1. gas-phase reaction ZnCl(OiPr) → ZnHCl + Me2CO: r²SCAN-D4//PBE0-D3(BJ) (remark: not checked against measurements) ΔH^‡(298 K), single step 120.3 kJ/mol
2. gas-phase reaction W(CO)5(PEt3) → W(CO)4(PEt3) + CO: a collision-limit estimate on CCSD(T)//PBE0-D3(BJ) (remark: not checked against measurements) log₁₀ of the upper-bound high-pressure-limit rate coefficient in s⁻¹ at 200 °C -1.5, log₁₀ of the upper-bound high-pressure-limit rate coefficient in s⁻¹ at 300 °C 2.0, log₁₀ of the upper-bound high-pressure-limit rate coefficient in s⁻¹ at 400 °C 4.4
3. Si–O bond cleavage in the low-k organosilicate cluster model Si(CH3)(OH)2–OSiH3 by OH⁻ with N(CH3)4⁺ in aqueous solution, associative mechanism, 3 additional explicit waters, preformed etchant complex at 1 mol/L: ωB97M-V/C-PCM//B3LYP-D4 (remark: this method missed its lab check) relative Gibbs energy of the pre-reactive complex (25 °C, separated reactants as zero) -24.6 kJ/mol, G(TS1) − G(separated reactants) for Si–O formation at 25 °C 34.7 kJ/mol, G_rel of the intermediate (adduct, 25 °C, separated reactants as reference) 14.3 kJ/mol, ΔG of TS2 vs. separated reactants (Si–O cleavage, 25 °C) 25.5 kJ/mol, G(product complex) − G(separated reactants) at 25 °C -36.6 kJ/mol
4. Ti(NMe2)4 adsorbed on bare anatase TiO2(101), coverage 0.52 per nm², reacted: split into TiC6H18N3 (on O and Ti) and C2H6N (on Ti), 1 Ti-N bond opened: RPBE-D3//r²SCAN+rVV10 (remark: not checked against measurements; other products may be lower) adsorption energy of the reacted state relative to the gas-phase molecule (negative if exothermic) -2.21 eV
5. monoclinic HfO2, indium atom occupying a hafnium lattice site, net magnetization 2 μB (q = +1), 1 μB (q = 0): DD-r²SCAN + one-dimensional multiphonon theory with HSE06 coupling (remark: the same atoms are lower as another defect; the host also self-traps holes; from an extrapolated curve; near or past the s-wave limit, so it only shows fast capture; such values missed their lab check badly, and real capture can be far faster) σ_p(T = 300 K) for direct multiphonon capture of a hole at a defect of charge 0 4.6e-14 cm²
6. AuAl in P21/m, antisite mixing between the sublattices, long-range order parameter S = 0.76, with 1 fully ordered and 0 fully disordered: DFT-PBEsol (remark: the perfect host distorts too; a cell changed shape, which a film might not allow) typical nearest-neighbor distance d(Al–Al) 2.86 Å, typical shortest Al–Au distance for each Al atom 2.57 Å, typical nearest-neighbor distance d(Au–Au) 2.83 Å
7. cubic diamond (C), hydrogen–germanium complex (H_i–Ge_C), defect charge of +1: DFT-r2SCAN (remark: such values missed their lab check) C 1s binding energy shift relative to defect-free bulk in the initial-state approximation (single atom 1.4 Å from the defect centre) 0.12 eV, C 1s binding energy shift relative to defect-free bulk in the initial-state approximation (single atom 1.6 Å from the defect centre) 2.19 eV, C 1s binding energy shift relative to defect-free bulk in the initial-state approximation (single atom 1.8 Å from the defect centre) -0.10 eV, C 1s binding energy shift relative to defect-free bulk in the initial-state approximation (single atom 1.9 Å from the defect centre) 1.22 eV, C 1s binding energy shift relative to defect-free bulk in the initial-state approximation (single atom 2.0 Å from the defect centre) 2.02 eV, initial-state C 1s core-level binding energy shift relative to pristine bulk for an atom 2.2 Å from the defect center (3rd highest value among 3 inequivalent site types at that distance) -0.32 eV
8. gas-phase DEA pathway of Mo(CO)3(NH3) with Mo(CO)3⁻ as the ionic fragment and NH3 as the neutral fragment: ωB97M-V//ωB97X-D3(BJ) (remark: not checked against measurements) reaction threshold energy from thermochemistry at 0 K 0.17 eV
9. amorphous oxide with a metal composition of In:Ga:Zn = 2:1:3, In atom (bonded to 5 O at 2.13 to 2.18 Å), defect-free quenched configuration #1: DFT-r2SCAN (remark: such values missed their lab check, which had only other elements; a learned potential made the glass) QCC C_Q for In-115 176 MHz, electric-field-gradient (EFG) asymmetry η 0.45
10. gaseous SiCl2(NMe2), name: dichloro(dimethylamido)silicon: ωB97X-D3(BJ) ZPVE 2.369 eV
11. adsorbed Ta(HBr)(NH) species on the N-terminated (10-11) facet of ε-phase TaN: optB88-vdW//rev-vdW-DF2 (remark: the same calculation in rev-vdW-DF2 missed its lab check) formation energy relative to Ta(s), HBr(g), NH3(g) and H2(g) -1.37 eV
12. gaseous In2(C7H10F6NO2)2(Me)4 in the saturated vapor over solid In2(C7H10F6NO2)2(Me)4 (C7H10F6NO2 has SMILES COCCNCC([O-])(C(F)(F)F)C(F)(F)F), molecular solid crystallizing in P21/c, primitive cell containing 2 formula units: rev-vdW-DF2 (remark: this method missed its lab check on differences between like compounds; melting and decomposition are ignored; this method overstates metal-organics' vapor pressures, on average over tenfold; this functional's sublimation energies depend on the pseudopotentials) molar fraction at a saturation vapour pressure of 1 Torr 0.0023
13. gas-phase bond fission of IrHCl2 yielding IrCl2 + H: B2GP-PLYP-D3(BJ)//ωB97X-D3(BJ) (remark: not checked against measurements) dissociation energy at 0 K 2.68 eV
14. the reaction MoCpN* → Mo(Cp)* + N* on Mo/N-terminated β-Mo2N(001): harmonic transition-state theory on RPBE//rev-vdW-DF2 log10(k_1/s⁻¹), forward step, T = 200 °C 8.0, log10(k_1/s⁻¹), forward step, T = 300 °C 9.0, log10(k_1/s⁻¹), forward step, T = 400 °C 9.6, log10 of the backward rate constant in site⁻¹ s⁻¹ at 300 °C and unit coverages 8.1
15. silylation channel of the gas-phase TiI4 + SiH2Cl2 reaction leading to Ti(SiHCl2)I3 + HI: PBE0-D3(BJ)//ωB97X-D3(BJ) (remark: not checked against measurements) enthalpy change from reactants to products at 298 K 144.8 kJ/mol
16. Sc,P-codoped polar orthorhombic Hf0.5Zr0.5O2 (Pca2₁) with 3.12% Sc and 3.12% P on the cation sites, fully relaxed (zero stress), one Hf15Zr15ScPO64 SQS realization, single ferroelectric domain, Voigt axes 1 ∥ long lattice vector and 3 ∥ P counted from fluorite: DFT-PBEsol (remark: not checked against measurements) piezoelectric tensor component e33 -1.27 C/m2, piezoelectric tensor component e31 -1.66 C/m2, piezoelectric tensor component e32 -1.57 C/m2, piezoelectric tensor component e15 -0.20 C/m2, piezoelectric tensor component e24 0.69 C/m2